Te-for-P substitution in suspended monolayer black phosphorus by HSE06 (remark: such sites, shapes and spins missed their lab check) → net spin moment (charge +1) 0.0 μB, distance from the Te atom to its nearest neighbour, P (charge +1) 2.50 Å, Bader charge of the Te atom (charge +1) 0.39 e, net spin moment (charge 0) 1 μB, distance from the Te atom to its nearest neighbour, P (charge 0) 2.49 Å, Bader charge of the Te atom (charge 0) 0.22 e